First-principles data

zirconium titanium arsenide Zr2TiAs2 (#127) | r²SCAN | interband part of Im ε(ω) at a photon energy of 3 eV 16 | interband part of Im ε(ω) at a photon energy of 5 eV 11
intermetallic Zr3Zn2In (#123) | r²SCAN | interband part of Im ε(ω) at a photon energy of 0.5 eV 53 | interband part of Im ε(ω) at a photon energy of 0.75 eV 41 | interband part of Im ε(ω) at a photon energy of 1 eV 37 | interband part of Im ε(ω) at a photon energy of 1.25 eV 32 | interband part of Im ε(ω) at a photon energy of 1.5 eV 23 | interband part of Im ε(ω) at a photon energy of 2 eV 18
ScZr2C2 (Immm) | r²SCAN | interband part of Im ε(ω) at a photon energy of 0.5 eV 17 | interband part of Im ε(ω) at a photon energy of 0.75 eV 22 | interband part of Im ε(ω) at a photon energy of 1 eV 19 | interband part of Im ε(ω) at a photon energy of 1.25 eV 19 | interband part of Im ε(ω) at a photon energy of 1.5 eV 15 | interband part of Im ε(ω) at a photon energy of 2 eV 11
Ca2Pd5Ga4 (Fmmm) | r²SCAN | interband part of Im ε(ω) at a photon energy of 3 eV 6.6 | interband part of Im ε(ω) at a photon energy of 5 eV 5.1